[r2SCAN meta-GGA] Sr4Sn2RuO10(100) surface (P2_1/c) (remark: on (100), O next to Sr, H to O and Sr): energy barrier for H2O dissociation from the molecularly adsorbed state (r²SCAN) = 0.06 eV
[r2SCAN meta-GGA] Ti2AgO (P-3m1): ΔEf = -1.4 eV atom⁻¹
[the study of doping limits (r²SCAN, against HSE06's band edges)] Cu2CdGeTe4 (I-42m): n-type doping limit below the CBM = 0.19 eV, p-type dopability limit above the valence band edge = -0.06 eV
[r2SCAN meta-GGA] Zn5InGaO8 (P2_1/m): net magnetization = 0.0 μB/atom
[r²SCAN+rVV10] Ba3NiScSiO4(001) surface (P4/nmm), non-spin-polarized: surface energy σ = 0.6 J m-2
[QSGW with the vertex] Li4MgZn3N4 (P-43m): bandgap Eg (QSGW + vertex) = 3.23 eV, lowest direct QP bandgap (QSGW incl. vertex correction) = 3.23 eV
[r2SCAN meta-GGA] La3NdO6 (Ia-3): modulus of rigidity (G) = 45 GPa, Young modulus = 119 GPa
[r²SCAN+rVV10] CsCu7Sn8 (P-3m1): bulk elastic modulus = 63 GPa